Computed values

At the r2SCAN meta-GGA level, MgAg2 (Fd-3m) shows a DOS near EF (about ±0.4 eV) of 0.386 states/eV per atom.

According to DFT-LDA, 2H-tantalum disulphide (P63/mmc) (remark: doubtful) has a DOS near EF (about ±0.4 eV) of 0.617 states/eV per atom.

According to r2SCAN meta-GGA, hcp indium metal has a DOS near EF (about ±0.4 eV) of 0.455 states/eV per atom.

At the DFT (PBEsol) level, A15 V3Au (remark: doubtful) shows a DOS near EF (about ±0.4 eV) of 1.391 states/eV per atom.